First-principles data

When La₂HgBi₄ (space group No. 119) (spin polarisation off) is calculated with DFT-r2SCAN, the density is 9.62 g/cm³, the cohesive energy is 3.22 eV/atom and the states at Fermi level is 0.38 per eV per atom.

We ran DFT-r2SCAN on Mn3AlN (space group Pm-3m) and found that its formation energy is -0.4 eV/atom.

When MgAgSb (magnesium silver antimonide) (space group No. 12) is calculated with PET-MAD, harmonic (on a structure that the potential relaxed and DFT didn't), the lowest optical phonon at Γ (negative if imaginary) by a learned potential is 19 cm⁻¹, the highest phonon at Γ without the LO shift by a learned potential is 233 cm⁻¹, the lowest phonon among the waves that double the cell (negative if imaginary) by a learned potential is 10 cm⁻¹, the most imaginary phonon (negative, or 0 if there is none) by a learned potential is 0 cm⁻¹, the top of the phonon spectrum by a learned potential is 233 cm⁻¹ and the mean phonon frequency by a learned potential is 117 cm⁻¹.

When YIr₂Si₂ (space group No. 139) is calculated with DFT-r2SCAN, the net magnetic moment is 0.0 μB/atom.

In the lab, Sn2S3 (Pnma) shows a formation enthalpy of -263.59 kJ/mol (298 K). We ran DFT-r2SCAN on ottemannite (Sn2S3) (space group Pnma) and found that its formation energy is -0.5 eV/atom.

We ran r2SCAN+rVV10 on Mg₂MnPCl₃ (space group No. 156) and found that its density is 2.75 g/cm³, its energy above competing phases is 47 meV/atom and its cohesive energy is 3.70 eV/atom.

We ran a learned potential, on a structure that the potential relaxed and DFT didn't on CoAg8O (space group P4/nmm) and found that its volume by a learned potential, on a structure that it relaxed and DFT didn't is 15.49 Å³ per atom, its formation energy by a learned potential, on a structure that it relaxed and DFT didn't is -0.182 eV per atom and its energy above rivals by a learned potential, on a structure that it relaxed and DFT didn't is 64 meV per atom.

We ran r2SCAN+rVV10 on MgTlBi (space group Pnma) and found that its energy above competing phases is -12 meV/atom.

When MgGaBO4 (space group I-4) (compare: elements) is calculated with DFT (LDA), the volume in LDA is 10.24 Å³ per atom and the formation energy in LDA is -2.646 eV per atom.

When Be3GaAsTe3 (space group R3m) is calculated with DFT-HSE06, the calculated least direct gap is 2.03 eV.

We ran DFT-HSE06 on UNTe (space group No. 129) and found that its calculated band gap is 0.0 eV.

When V₂O₃F (space group No. 38) is calculated with PBE+U, the calculated band gap is 0.8 eV.

When RbNiO₂ (space group No. 122) is calculated with a study of an altermagnet's splitting in HSE06 (with r2SCAN's k-mesh correction) (remark: from a coarse k-mesh), the mean altermagnetic splitting in HSE06 is 0.024 eV.

When K₂CaSc₂S₅ (space group No. 160) is calculated with DFT-HSE06, the calculated least direct gap is 2.02 eV.

In the lab, V2O3 (R-3c) shows a formation enthalpy of -1226 kJ/mol (298 K). We ran r2SCAN+U on monoclinic vanadium sesquioxide and found that its formation energy is -2.5 eV/atom.

When Cu₅HgS₄ (space group No. 5) (spin polarisation off) is calculated with DFT-r2SCAN, the volume is 17 Å³/atom.